When Sn4TeSe3 (Pm-3m, no. 221) is calculated with LAK (remark: doubtful: it includes the strain energy of another functional's geometry), the SnTe–SnSe mixing energy (Fm-3m endmembers as reference) is 22.81 meV atom⁻¹.

When Sn4Te3Se (Pm-3m, no. 221) is calculated with HSE06 (remark: doubtful: it includes the strain energy of another functional's geometry), the SnTe–SnSe mixing energy (Fm-3m endmembers as reference) is 18.35 meV atom⁻¹.